Computed values

compound, space group, case, functional, remark, directional harmonic mean hole mass ⟨1/mh*⟩⁻¹ [m₀]
cubic AlF6NaRb2, Fm-3m, same cell size and shape as K2NaAlF6, r²SCAN, doubtful, 4.035
tetragonal BaCaO6Zr2, P4/mmm, -, PBEsol, doubtful, 1.232